Calculated properties

- disordered RuO2 layer on Ru(0001), with 3.8 OH per nm² (a model of ruthenium's native oxide), tricarbonyl(trimethylenemethane)ruthenium adsorbed on a full inhibitor layer of butanethiol (bound by BuSH + OH* → C4H9S* + H2O; 3.8 per nm²), less one molecule per cell,, 1.57 nm² cell: transition-state theory on r2SCAN+rVV10 (remark: not checked against measurements; its electronic state is in doubt; one patch of a glass that a learned potential made; the reference layer relaxed to a lower form; with estimated vibrations) Arrhenius activation energy of molecular desorption at 250 °C 0.47 eV, log10 of the desorption prefactor of the molecularly adsorbed species in s⁻¹ at 250 °C 17.6, log10 of the molecular desorption rate constant in s⁻¹ at 150 °C 11.9, log10 of the molecular desorption rate constant in s⁻¹ at 250 °C 13.0
- clean Ru(0001), Hf(NO3)4 adsorbed on a full inhibitor layer of aniline (bound by aniline → C6H6N* + ½ H2; 1.9 per nm²), 1.57 nm² cell: transition-state theory on r2SCAN+rVV10 (remark: not checked against measurements; with estimated vibrations) Arrhenius activation energy of molecular desorption at 250 °C 3.63 eV, log10 of the desorption prefactor of the molecularly adsorbed species in s⁻¹ at 250 °C 18.8, log10 of the molecular desorption rate constant in s⁻¹ at 150 °C -24.5, log10 of the molecular desorption rate constant in s⁻¹ at 250 °C -16.2, log10 of the molecular desorption rate constant in s⁻¹ at 350 °C -10.6
- a-Si3N4 surface bearing 4.3 NH2 groups and 4.3 NH groups per nm², tricarbonyl(trimethylenemethane)ruthenium adsorbed on a full inhibitor layer of benzotriazole (bound by benzotriazole + NH2* → C6H4N3* + NH3; 3.4 per nm²), less one molecule per cell,, 1.16 nm² cell: transition-state theory on HSE06-D3(BJ)//r2SCAN+rVV10 (remark: not checked against measurements; one patch of a glass that a learned potential made; the slab has a lower form; with estimated vibrations) Arrhenius activation energy of molecular desorption at 250 °C 0.63 eV, log10 of the molecular desorption rate constant in s⁻¹ at 150 °C 10.0, log10 of the molecular desorption rate constant in s⁻¹ at 250 °C 11.5, log10 of the molecular desorption rate constant in s⁻¹ at 350 °C 12.4
- clean Mo(110), 3-hexyne adsorbed, 1.12 nm² cell: transition-state theory on optB88-vdW//r2SCAN+rVV10 (remark: not checked against measurements) Arrhenius activation energy of molecular desorption at 250 °C 3.99 eV, log10 of the molecular desorption rate constant in s⁻¹ at 150 °C -28.7, log10 of the molecular desorption rate constant in s⁻¹ at 250 °C -19.6, log10 of the molecular desorption rate constant in s⁻¹ at 350 °C -13.4, log10 of the molecular desorption rate constant in s⁻¹ at 450 °C -9.0
- a-TiO2 (4.1 OH/nm²), MoCl5 adsorbed on a full inhibitor layer of trimethoxy(propyl)silane (bound by Si(nPr)(OMe)3 + H* → SiC5H13O2* + CH4O; 2.0 per nm²), 1.46 nm² cell: transition-state theory on r2SCAN+rVV10 (remark: not checked against measurements; one patch of a glass that a learned potential made; with estimated vibrations) Arrhenius activation energy of molecular desorption at 400 °C 0.65 eV, log10 of the desorption prefactor of the molecularly adsorbed species in s⁻¹ at 400 °C 16.5, log10 of the molecular desorption rate constant in s⁻¹ at 250 °C 10.3, log10 of the molecular desorption rate constant in s⁻¹ at 400 °C 11.7, log10 of the molecular desorption rate constant in s⁻¹ at 550 °C 12.6
- clean W(110), tetrakis(tert-butoxo)hafnium adsorbed, 1.48 nm² cell: transition-state theory on rev-vdW-DF2//r2SCAN+rVV10 (remark: this method missed its lab check on desorption) Arrhenius activation energy of molecular desorption at 250 °C 2.75 eV, log10 of the molecular desorption rate constant in s⁻¹ at 150 °C -8.4, log10 of the molecular desorption rate constant in s⁻¹ at 250 °C -2.1, log10 of the molecular desorption rate constant in s⁻¹ at 350 °C 2.1, log10 of the molecular desorption rate constant in s⁻¹ at 450 °C 5.1
- a-Al2O3 (7.2 OH/nm²), trimethylindium adsorbed, 1.11 nm² cell: transition-state theory on r2SCAN+rVV10 (remark: not checked against measurements; includes a surface proton's move; one patch of a glass that a learned potential made; the slab has a lower form) Arrhenius activation energy of molecular desorption at 250 °C 1.20 eV, log10 of the desorption prefactor of the molecularly adsorbed species in s⁻¹ at 250 °C 18.0, log10 of the molecular desorption rate constant in s⁻¹ at 150 °C 3.6, log10 of the molecular desorption rate constant in s⁻¹ at 250 °C 6.4, log10 of the molecular desorption rate constant in s⁻¹ at 350 °C 8.3, log10 of the molecular desorption rate constant in s⁻¹ at 450 °C 9.6
- amorphous HfO2 with 6.7 OH per nm², (cyclopentadienyl)tris(dimethylamido)hafnium adsorbed on a full inhibitor layer of ethanol (bound by EtOH + OH* → C2H5O* + H2O; 5.9 per nm²), 1.19 nm² cell: transition-state theory on ωB97M-V//r2SCAN+rVV10 (remark: not checked against measurements; one patch of a glass that a learned potential made; with estimated vibrations) Arrhenius activation energy of molecular desorption at 250 °C 0.78 eV, log10 of the molecular desorption rate constant in s⁻¹ at 150 °C 9.8, log10 of the molecular desorption rate constant in s⁻¹ at 250 °C 11.6, log10 of the molecular desorption rate constant in s⁻¹ at 350 °C 12.8
- a-SiO2 (4.1 OH/nm²), bis(cyclopentadienyl)ruthenium adsorbed on a full inhibitor layer of acetic acid (bound by AcOH + OH* → C2H3O2* + H2O; 3.4 per nm²), less one molecule per cell,, 1.45 nm² cell: transition-state theory on r2SCAN+rVV10 (remark: not checked against measurements; one patch of a glass that a learned potential made; the slab has a lower form; with estimated vibrations) Arrhenius activation energy of molecular desorption at 250 °C 0.49 eV, log10 of the desorption prefactor of the molecularly adsorbed species in s⁻¹ at 250 °C 16.3, log10 of the molecular desorption rate constant in s⁻¹ at 150 °C 10.4, log10 of the molecular desorption rate constant in s⁻¹ at 250 °C 11.6, log10 of the molecular desorption rate constant in s⁻¹ at 350 °C 12.3
- clean TiN(100) surface, MoF6 adsorbed on a full inhibitor layer of butylphosphonic acid (bound by BuPO3H2 → PC4H10O3* + ½ H2; 5.6 per nm²), 1.78 nm² cell: transition-state theory on optB88-vdW//r2SCAN+rVV10 (remark: not checked against measurements; the adsorbed precursor is ionized, so this holds only at about one per cell; with estimated vibrations) Arrhenius activation energy of molecular desorption at 400 °C 1.01 eV, log10 of the molecular desorption rate constant in s⁻¹ at 250 °C 5.5, log10 of the molecular desorption rate constant in s⁻¹ at 400 °C 7.8, log10 of the molecular desorption rate constant in s⁻¹ at 550 °C 9.1
- model native oxide of Mo: a-MoO3, 4.1 OH nm⁻², MoO2Cl2 adsorbed on a full inhibitor layer of butanethiol (bound by BuSH + OH* → C4H9S* + H2O; 4.1 per nm²), less one molecule per cell,, 1.46 nm² cell: transition-state theory on r2SCAN+rVV10 (remark: not checked against measurements; one patch of a glass that a learned potential made; with estimated vibrations) Arrhenius activation energy of molecular desorption at 400 °C 0.92 eV, log10 of the desorption prefactor of the molecularly adsorbed species in s⁻¹ at 400 °C 17.1, log10 of the molecular desorption rate constant in s⁻¹ at 250 °C 8.2, log10 of the molecular desorption rate constant in s⁻¹ at 400 °C 10.2, log10 of the molecular desorption rate constant in s⁻¹ at 550 °C 11.4
- clean Cu(111), isopropoxodimethylaluminium adsorbed on a full inhibitor layer of acetic acid (bound by AcOH → C2H3O2* + ½ H2; 6.7 per nm²), less one molecule per cell,, 1.48 nm² cell: transition-state theory on r2SCAN+rVV10 (remark: not checked against measurements; with estimated vibrations) Arrhenius activation energy of molecular desorption at 250 °C 1.36 eV, log10 of the desorption prefactor of the molecularly adsorbed species in s⁻¹ at 250 °C 18.8, log10 of the molecular desorption rate constant in s⁻¹ at 150 °C 2.6, log10 of the molecular desorption rate constant in s⁻¹ at 250 °C 5.7, log10 of the molecular desorption rate constant in s⁻¹ at 350 °C 7.8